Computed values

According to rev-vdW-DF2, the band of the bend of NH bonded to two Si (the lower in wavenumber of 2 such; one mode per cell) at the reacting site before the step N-H* + Hf(NMe2)4 → N-Hf(NMe2)3* + HNMe2 on amorphous Si3N4 with 4.3 NH2/nm² and 4.3 NH/nm² (in-plane cell area of 1.2 nm²) (remark: not checked against measurements; one small patch, and a learned potential made the glass) has an absolute IR intensity A per cell (E-field perpendicular to the surface) of 2.3 km/mol. At the r2SCAN+rVV10 level, the band of the symmetric C-H stretch of CH3 bonded to Al (the higher in wavenumber of 2 such; one mode per cell) at the reacting site before the step AlMe2* → AlMe* + Me* (earlier: AlMe3 monomer dissociates at its bond to Me) on bare surface of amorphous InGaZnO4 (in-plane cell area of 1.2 nm²) (remark: not checked against measurements; one small patch, and a learned potential made the glass) shows an absolute IR intensity A per cell (E-field perpendicular to the surface) of 3.5 km/mol.